compound	symmetry	case	theory	remark	result
SiO2/Ge(001) interface	-	Si atom (bonded to 4 O at 1.60 to 1.65 Å; 4.8 Å into the amorphous SiO2 from the interface) in a stack	HSE06 ΔSCF	atoms' shifts narrowly missed their lab check; one small model of the interface; the frozen core made Si's shifts 12% too large in test molecules	Si 2p chemical shift from the average binding energy in the bulk-like region of the amorphous SiO2 -0.11 eV
single gas-phase pair of neutral Li and Tc atoms	-	lowest state found, referenced to the free atoms	scalar-relativistic LDA	not checked against measurements	interatomic potential at 0.1 Å 8801.7 eV; interatomic potential at 0.125 Å 6069.6 eV; interatomic potential at 0.15 Å 4390.2 eV; interatomic potential at 0.2 Å 2563.7 eV; interatomic potential at 0.25 Å 1663.5 eV; interatomic potential at 0.3 Å 1138.6 eV
clean (110) surface of RuAl	-	surface Ru atom (bonded to 6 Al and 4 Ru, and to C of the adsorbate; 0.1 Å above the adsorbate-free surface's top heavy atom; one of 2 alike) beside intact adsorbed CH2, adsorbed at a surface density of 1.00 × 10¹⁴ per cm²	r2SCAN+rVV10	-	minimum bond distance r_min(Ru–Al) 2.59 Å; d_max(Ru–Al) 2.67 Å; shortest Ru–Ru bond length 2.92 Å; length of the longest ruthenium–ruthenium bond 3.03 Å; interatomic distance of the Ru-C bond (substrate to adsorbate) 2.09 Å
electron-impact production of I⁺ from gaseous AuI with neutral Au and 2 free electrons in the final state	-	-	B2GP-PLYP-D3(BJ)//ωB97X-D3(BJ)	not checked against measurements; includes a large, rough spin-orbit shift	thermochemical onset at 0 K 12.58 eV
dizirconium silicide	I4/mcm	point defect O(i)	PBEsol + defect scattering theory	not checked against measurements	Δρ0,avg/c in the dilute limit 29.9 μΩ cm per at.%
amorphous In-Ga-Zn oxide (In:Ga:Zn = 2:3:1)	-	O atom (bonded to 2 In and 1 Ga; 3.86 Å from the defect) at an O vacancy (charge 0; the missing O was bonded to 2 In, 1 Ga and 1 Zn; nearest metals Ga at 1.6 Å, In at 1.7 Å, Zn at 2.1 Å, In at 2.5 Å and In at 3.5 Å)	LAK on r2SCAN geometries	such values missed their lab check; a learned potential made the glass	C_Q(¹⁷O) 4.80 MHz
H atom loss from gaseous TiH2F2 to form TiHF2	-	-	r2SCAN-D4//ωB97X-D3(BJ)	not checked against measurements	dissociation energy at 0 K 2.53 eV
Nb4 O5	P42/nmc	-	rev-vdW-DF2	open d shells are described poorly without a U	phonon cutoff frequency ν_max, excluding LO–TO splitting 664 cm^-1; zero-point vibrational energy (ZPVE) 0.065 eV per atom; molar vibrational entropy at 298 K (per mole of formula units) 161.4 J/(mol K)
polar orthorhombic (Pca21) Hf0.5Zr0.5O2 with uncompensated vacancies on 3.12% of the O sites	-	(111) film at 0% biaxial strain, one quasi-random Hf16Zr16O62 cell, single domain, axis 1 the long one and 3 along the polarization as counted from fluorite	PBEsol	not checked against measurements	d33,f (clamped film, out-of-plane) -2.48 pm/V
the reaction SiF3N(CH3)2* → N(CH3)2* + SiF3* on Si-terminated C54-TiSi2(111)	-	-	RPBE//rev-vdW-DF2	the barrier may be too low, as DFT didn't follow the whole path; DFT didn't follow the whole path	saddle-point energy with respect to the gaseous reactant 1.16 eV
NH3 on Ru(0001)	-	in-plane cell area 1.02 nm²	RPBE//rev-vdW-DF2	-	average chemisorption or physisorption energy per adsorbate at 1.0 per nm², negative if bound -0.64 eV; average chemisorption or physisorption energy per adsorbate at 2.0 per nm², negative if bound -0.57 eV; average chemisorption or physisorption energy per adsorbate at 2.9 per nm², negative if bound -0.50 eV; average chemisorption or physisorption energy per adsorbate at 3.9 per nm², negative if bound -0.44 eV; average chemisorption or physisorption energy per adsorbate at 4.9 per nm², negative if bound -0.30 eV; average chemisorption or physisorption energy per adsorbate at 5.9 per nm², negative if bound -0.21 eV
fragmentation of gaseous MgBr(OH) into MgBr and OH⁻ upon electron capture	-	-	CCSD(T)//ωB97X-D3(BJ)	not checked against measurements	thermochemical onset at 0 K 2.92 eV
silicon (001)-2x1 passivated with chlorine except at the sites involved	-	reaction SiH3CH3(g) → SiH3* + CH3* (dissociative adsorption) at the two atoms of one dimer (bare Si and bare Si), in-plane supercell area of 2.36 nm²	r2SCAN+rVV10	not checked against measurements	reactant Ead (negative for exothermic adsorption) -0.73 eV; ΔE from reactants at infinite separation to product -2.54 eV
an adlayer of AlF on Al-terminated Al3Ta(110)	-	1.4 nm² cell	optB88-vdW//rev-vdW-DF2	not checked against measurements; lies above a mixture of thinner and denser layers in rev-vdW-DF2	average chemisorption or physisorption energy per adsorbate at 2.2 per nm², negative if bound -1.58 eV; average chemisorption or physisorption energy per adsorbate at 4.3 per nm², negative if bound -1.67 eV
loss of one H atom from adsorbed CH3CH2CH3 to the surface, forming CH3CH2CH2* and H*, on Al-terminated CuAl2(001) (θ phase)	-	-	RPBE//rev-vdW-DF2	the reactant is unbound in this method, so this means little	barrier height from the adsorbed reactant to the transition state 1.55 eV
Br atom loss from gaseous RuBr2(CO) to form RuBr(CO)	-	-	r2SCAN-D4//ωB97X-D3(BJ)	not checked against measurements; a ground state's spin is unsure	dissociation energy at 0 K 3.20 eV
4H-SiC	P63mc	Au on Si's site, on the hexagonal site of Si, net spin 3 μB at charge 0 and 2 μB at charge -1	HSE06	such barriers missed their lab check, and real ones can be far lower	Marcus barrier for conduction-band electron capture by the 0 charge state 1.69 eV; classical activation energy for hole capture at charge -1, from the CC diagram 1.72 eV; ΔEb for h⁺ capture (Marcus), initial charge state -1 1.55 eV
amorphous SiO2 (4.1 OH per nm²) with Ru(tmm)(CO)3 chemisorbed as O-Ru(CO)3(tmm·H)* via H transfer from O-H* to the tmm ligand	-	reaction Ru(CO)3(tmm·H)* + H2 → Ru(CO)2(tmm·H)(H2)* + CO, at a gas pressure of 10 Pa, in a 1.45 nm² simulation cell	transition-state theory on rev-vdW-DF2//r2SCAN+rVV10	not checked against measurements; a lower path may exist; one patch of a glass that a learned potential made; the ligand could probably leave far faster unaided; the slab has a lower form; with estimated vibrations	log k (base 10, k in s⁻¹) for the surface reaction from the adsorbed state at 250 °C -3.1
H/Ge(001)-(2×1), H-covered everywhere but the reaction site	-	reaction H2S(g) → SH* + H* (dissociative adsorption) at the two atoms of one dimer (bare Ge and bare Ge), A = 2.56 nm² per surface cell	r2SCAN+rVV10	-	d(S–Ge) at the TS (bond formed) 2.45 Å; d(H–Ge) at the TS (bond formed) 1.97 Å; R(S-H) in the transition-state geometry, bond broken 1.59 Å; lower bound on the imaginary frequency of the transition state 654 cm^-1
hydroxylated β-Ga2O3(010), with 5.8 terminal OH and 5.8 bridging OH per nm²	-	reaction O-H* + InEt3 → O-InEt2* + C2H6 (first ligand exchange), 1.37 nm² cell	r2SCAN+rVV10	not checked against measurements	pre-reaction adsorption energy, negative when bound -1.34 eV; reaction energy with both reactants and products at infinite separation -2.36 eV; best-site reaction energy including product desorption, from separated reactants to separated products (best of the sites found) -2.62 eV; reaction energy from separated reactants to adsorbed products, before desorption -2.44 eV; product desorption energy 0.08 eV
clean Pt(111)	-	reaction Mo(PhEt)2 → Mo(PhEt)* + PhEt* (Mo(PhEt)2 = bis(ethylbenzene)molybdenum), at a gas pressure of 10 Pa, in a 1.07 nm² simulation cell	transition-state theory on optB88-vdW//r2SCAN+rVV10	r2SCAN+rVV10 missed its lab check on sticking probabilities; a structure isn't fully relaxed; from a constrained structure, not a true saddle; its electronic state is in doubt; with estimated vibrations	log10 of the reactive uptake coefficient at 250 °C 0.0
InGaZnO4 in the amorphous phase	-	O atom (bonded to 4 In at 2.09 to 2.20 Å), melt-quench model no. 2, without defects	r2SCAN	such values missed their lab check; a learned potential made the glass	C_Q(¹⁷O) -1.70 MHz; EFG tensor asymmetry 0.84
polar orthorhombic Pca2₁ HfO2 with Y on an Hf site paired with a vacant O site at the 180° domain wall on (010)	-	wall: tetragonal pattern retained and polar layers in register, charge: +1, defect positions: (0, 0, 0) and (0.25, -0.25, 0.25) in nonpolar parent cell, site: O (CN 3), wall area per complex: 53 Å²	r2SCAN+rVV10	not checked against measurements; the wall slides freely from some places; the wall is held partway through a step, so it depends on the defects' spacing; uncorrected for its images' field, which can attract the wall	defect–domain-wall binding energy (positive = attractive) 0.500 eV
gas-phase dissociative ionization e⁻ + NiCp2 → NiCp⁺ + Cp + 2 e⁻	-	-	r2SCAN-D4//ωB97X-D3(BJ)	not checked against measurements	thermochemical onset at 0 K 10.41 eV
Hf0.5Zr0.5O2 (polar orthorhombic, No. 29) doped with La on 12.5% of cation sites and F on 6.25% of anion sites	-	fully relaxed, one Hf14Zr14La4O60F4 SQS, lowest unconstrained polarization switching pathway found for 32 f.u.	r2SCAN+rVV10	not checked against measurements	ΔEsw (switching barrier) 39.7 meV per formula unit
single gas-phase pair of neutral Co and Zn atoms	-	lowest-lying state found, taken as positive with the positive pole at Zn	scalar-relativistic r2SCAN	-	dipole at 1.2 Å internuclear separation -1.76 D; dipole at 1.3 Å internuclear separation -2.08 D; dipole at 1.4 Å internuclear separation -0.06 D; dipole at 1.5 Å internuclear separation -0.06 D; dipole at 1.6 Å internuclear separation -0.07 D; dipole at 1.8 Å internuclear separation -0.03 D
α-aluminum(III) oxide	-	point defect H(i), -1 charge state, 1 × 10²⁰ defects per cm³, excluding scattering by free carriers, isotropic average	r2SCAN + T-matrix and Boltzmann transport	this method missed its lab check on dopants that give free carriers; the defect's scattering is probably a little low	thermal conductivity (lattice part, 200 K) 59.6 W/m-K; thermal conductivity (lattice part, 400 K) 24.2 W/m-K; thermal conductivity (lattice part, 600 K) 15.9 W/m-K
zinc-blende GaP	F-43m	Tc on Ga's site, net spin 0 μB at charge 0 and 1 μB at charge -1	HSE06	-	transition level ε(−1/0) measured from the VBM 1.71 eV; transition level ε(−1/0) measured down from the CBM 0.55 eV
t-phase HfO2 (space group P42/nmc) with 25 cation% Ge	-	fully relaxed, single Hf24Ge8O64 SQS	HSE06	the same calculation in r2SCAN+rVV10 missed its lab check; the tetragonal cell is distorted, and is tetragonal only on average; the cell is held, and may deform if free	mean strain-clamped static permittivity, electronic plus ionic 24.9; lowest principal static dielectric constant at constant strain 16.3; middle eigenvalue of the static dielectric tensor at fixed strain 25.8; highest principal static relative permittivity at constant strain 32.5
hexagonal gallium mononitride	-	point defect N(i), charge +2, spin 1/2, about C1 symmetry, nucleus: N with 4 Ga at 1.88 to 1.96 Å, 3.69 Å from the atom with the most spin	r2SCAN on HSE06 geometries	in a test radical the isotropic part was over 25% off the all-electron value	isotropic ¹⁴N hfcc 6.55 MHz; axial part b of the ¹⁴N hyperfine interaction (A∥ = a_iso + 2b) 1.56 MHz
the gas-phase reaction SiH2Br2 → SiH2Br + Br	-	-	a collision-limit estimate on ωB97M-V//PBE0-D3(BJ)	not checked against measurements	upper limit of log10 k∞ (k∞ in s⁻¹) at 200 °C -25.0; upper limit of log10 k∞ (k∞ in s⁻¹) at 300 °C -17.7; upper limit of log10 k∞ (k∞ in s⁻¹) at 400 °C -12.5
gas-phase dissociation TaCl4(NHMe)⁺ → TaCl4⁺ + NHMe	-	-	ωB97M-V//ωB97X-D3(BJ)	not checked against measurements	dissociation energy at 0 K 1.73 eV